When tetragonal Co1 Ni1 Sc2 (space group P4/mmm, #123) is calculated with r2SCAN, the mean Bader basin volume V_Bader of Sc is 10.8 Å³, the mean Bader basin volume V_Bader of Co is 20.4 Å³ and the mean Bader basin volume V_Bader of Ni is 20.7 Å³. We ran r2SCAN on orthorhombic samarium aluminate (SmAlO3) (space group Pnma, #62) and found that its mean Bader basin volume V_Bader of Sm is 14.1 Å³, its mean Bader basin volume V_Bader of Al is 3.1 Å³ and its mean Bader basin volume V_Bader of O is 11.7 Å³. We ran r2SCAN+U on cubic Bi1 Cu1 F6 (space group Fm-3m, #225) and found that its mean Bader basin volume V_Bader of Bi is 16.6 Å³, its mean Bader basin volume V_Bader of Cu is 7.2 Å³ and its mean Bader basin volume V_Bader of F is 16.3 Å³. We ran r2SCAN on tetragonal La1 Ni1 Rh1 Sb2 (space group P4/nmm, #129) and found that its mean Bader basin volume V_Bader of La is 22.1 Å³, its mean Bader basin volume V_Bader of Ni is 15.3 Å³, its mean Bader basin volume V_Bader of Rh is 20.3 Å³ and its mean Bader basin volume V_Bader of Sb is 23.4 Å³. When CaPdZn2 (space group Pnma) is calculated with r2SCAN, the mean Bader basin volume V_Bader of Ca is 14.3 Å³, the mean Bader basin volume V_Bader of Pd is 23.7 Å³ and the mean Bader basin volume V_Bader of Zn is 19.0 Å³. When Au2Zn3 (space group P-3m1) is calculated with r2SCAN, the mean Bader basin volume V_Bader of Au is 22.3 Å³ and the mean Bader basin volume V_Bader of Zn is 13.8 Å³. We ran r2SCAN on Lu2O3 (space group R-3c) and found that its mean Bader basin volume V_Bader of Lu is 12.2 Å³ and its mean Bader basin volume V_Bader of O is 14.6 Å³. We ran r2SCAN+rVV10 on rhombohedral Ag1 Cs5 Sb2 (space group R-3m, #166) and found that its mean Bader basin volume V_Bader of Cs is 41.2 Å³, its mean Bader basin volume V_Bader of Ag is 33.5 Å³ and its mean Bader basin volume V_Bader of Sb is 59.0 Å³. We ran r2SCAN on cubic Al1 Co1 Rh1 Ti1 (space group F-43m, #216) and found that its mean Bader basin volume V_Bader of Ti is 9.1 Å³, its mean Bader basin volume V_Bader of Co is 15.3 Å³, its mean Bader basin volume V_Bader of Rh is 22.3 Å³ and its mean Bader basin volume V_Bader of Al is 6.5 Å³. We ran r2SCAN on Ho3Si3O10F (space group P21/c) and found that its mean Bader basin volume V_Bader of Ho is 12.9 Å³, its mean Bader basin volume V_Bader of Si is 2.8 Å³, its mean Bader basin volume V_Bader of O is 14.7 Å³ and its mean Bader basin volume V_Bader of F is 12.7 Å³. When monoclinic Hf2 O12 P2 Se1 (space group Cc, #9) is calculated with r2SCAN, the mean Bader basin volume V_Bader of Hf is 10.0 Å³, the mean Bader basin volume V_Bader of P is 2.8 Å³, the mean Bader basin volume V_Bader of Se is 8.0 Å³ and the mean Bader basin volume V_Bader of O is 17.1 Å³. We ran r2SCAN+U on monoclinic Cr2 F6 Li1 (space group Pc, #7) and found that its mean Bader basin volume V_Bader of Li is 3.1 Å³, its mean Bader basin volume V_Bader of Cr is 8.9 Å³ and its mean Bader basin volume V_Bader of F is 13.5 Å³. When hexagonal Al2 La6 Ni1 (space group P-62m, #189) is calculated with r2SCAN, the mean Bader basin volume V_Bader of La is 28.7 Å³, the mean Bader basin volume V_Bader of Ni is 24.2 Å³ and the mean Bader basin volume V_Bader of Al is 34.0 Å³. We ran r2SCAN on trigonal Br1 Eu2 H3 (space group P-3m1, #164) and found that its mean Bader basin volume V_Bader of Eu is 19.6 Å³, its mean Bader basin volume V_Bader of H is 9.5 Å³ and its mean Bader basin volume V_Bader of Br is 33.3 Å³. When orthorhombic B4 Ca1 Co1 (space group Pbam, #55) is calculated with r2SCAN, the mean Bader basin volume V_Bader of Ca is 10.4 Å³, the mean Bader basin volume V_Bader of Co is 10.0 Å³ and the mean Bader basin volume V_Bader of B is 8.9 Å³. When Mo2Ni3Ge (space group P63/mmc) is calculated with r2SCAN, the mean Bader basin volume V_Bader of Mo is 14.4 Å³, the mean Bader basin volume V_Bader of Ni is 11.0 Å³ and the mean Bader basin volume V_Bader of Ge is 12.8 Å³. When Mg6InGa6 (space group Immm) is calculated with r2SCAN, the mean Bader basin volume V_Bader of Mg is 8.5 Å³, the mean Bader basin volume V_Bader of In is 31.9 Å³ and the mean Bader basin volume V_Bader of Ga is 28.9 Å³. We ran r2SCAN on rhombohedral Au6 Co1 Zn12 (space group R-3m, #166) and found that its mean Bader basin volume V_Bader of Co is 11.2 Å³, its mean Bader basin volume V_Bader of Au is 21.3 Å³ and its mean Bader basin volume V_Bader of Zn is 13.4 Å³. When monoclinic Cs2 S1 Se2 Si1 (space group C2/m, #12) is calculated with r2SCAN+rVV10, the mean Bader basin volume V_Bader of Cs is 39.7 Å³, the mean Bader basin volume V_Bader of Si is 7.5 Å³, the mean Bader basin volume V_Bader of Se is 44.4 Å³ and the mean Bader basin volume V_Bader of S is 34.8 Å³. We ran r2SCAN on tetragonal Au1 Ba1 In2 Pd1 (space group P4/nmm, #129) and found that its mean Bader basin volume V_Bader of Ba is 27.2 Å³, its mean Bader basin volume V_Bader of Pd is 24.3 Å³, its mean Bader basin volume V_Bader of Au is 30.8 Å³ and its mean Bader basin volume V_Bader of In is 22.8 Å³. When rhombohedral B1 Ba2 Pd6 Sb1 (space group R-3m, #166) is calculated with r2SCAN, the mean Bader basin volume V_Bader of Ba is 25.0 Å³, the mean Bader basin volume V_Bader of Pd is 20.6 Å³, the mean Bader basin volume V_Bader of B is 6.9 Å³ and the mean Bader basin volume V_Bader of Sb is 25.7 Å³. We ran r2SCAN on ScZr (space group Cmcm) and found that its mean Bader basin volume V_Bader of Sc is 15.3 Å³ and its mean Bader basin volume V_Bader of Zr is 32.4 Å³. When monoclinic O6 Pt1 Sr2 Ti1 (space group P21/c, #14) is calculated with r2SCAN, the mean Bader basin volume V_Bader of Sr is 15.4 Å³, the mean Bader basin volume V_Bader of Pt is 11.8 Å³, the mean Bader basin volume V_Bader of Ti is 6.8 Å³ and the mean Bader basin volume V_Bader of O is 11.9 Å³. When orthorhombic As1 Au2 Ba1 Se4 (space group I222, #23) is calculated with r2SCAN+rVV10, the mean Bader basin volume V_Bader of Ba is 28.5 Å³, the mean Bader basin volume V_Bader of Au is 26.8 Å³, the mean Bader basin volume V_Bader of As is 19.0 Å³ and the mean Bader basin volume V_Bader of Se is 29.9 Å³. When monoclinic Mo4 V5 W2 (space group C2/m, #12) is calculated with r2SCAN, the mean Bader basin volume V_Bader of V is 11.6 Å³, the mean Bader basin volume V_Bader of W is 17.4 Å³ and the mean Bader basin volume V_Bader of Mo is 16.8 Å³. When monoclinic Ga1 Pd6 Si1 Sr2 (space group C2/m, #12) is calculated with r2SCAN, the mean Bader basin volume V_Bader of Sr is 19.3 Å³, the mean Bader basin volume V_Bader of Pd is 22.8 Å³, the mean Bader basin volume V_Bader of Ga is 16.1 Å³ and the mean Bader basin volume V_Bader of Si is 12.8 Å³. We ran r2SCAN on Sr3PtAu (space group Cmmm) and found that its mean Bader basin volume V_Bader of Sr is 23.8 Å³, its mean Bader basin volume V_Bader of Pt is 46.9 Å³ and its mean Bader basin volume V_Bader of Au is 52.0 Å³. When orthorhombic Al1 Ga3 Ni1 Y1 (space group Cmcm, #63) is calculated with r2SCAN, the mean Bader basin volume V_Bader of Y is 15.5 Å³, the mean Bader basin volume V_Bader of Ni is 16.7 Å³, the mean Bader basin volume V_Bader of Ga is 18.3 Å³ and the mean Bader basin volume V_Bader of Al is 13.4 Å³. When monoclinic C2H4LiN5O6 (space group C2/c, #15) is calculated with r2SCAN+rVV10, the mean Bader basin volume V_Bader of Li is 3.4 Å³, the mean Bader basin volume V_Bader of C is 5.2 Å³, the mean Bader basin volume V_Bader of O is 16.7 Å³, the mean Bader basin volume V_Bader of N is 10.3 Å³ and the mean Bader basin volume V_Bader of H is 2.1 Å³. When tetragonal Er1 Os2 Si2 (space group I4/mmm, #139) is calculated with r2SCAN, the mean Bader basin volume V_Bader of Er is 14.9 Å³, the mean Bader basin volume V_Bader of Os is 21.7 Å³ and the mean Bader basin volume V_Bader of Si is 12.0 Å³. When tetragonal Ga1 Mg2 Pd2 Sc5 (space group P4/mbm, #127) is calculated with r2SCAN, the mean Bader basin volume V_Bader of Sc is 14.0 Å³, the mean Bader basin volume V_Bader of Mg is 17.3 Å³, the mean Bader basin volume V_Bader of Pd is 37.0 Å³ and the mean Bader basin volume V_Bader of Ga is 34.6 Å³. We ran r2SCAN+U on orthorhombic Ir1 Mn2 O6 (space group Pnnm, #58) and found that its mean Bader basin volume V_Bader of Mn is 7.0 Å³, its mean Bader basin volume V_Bader of Ir is 11.7 Å³ and its mean Bader basin volume V_Bader of O is 11.0 Å³.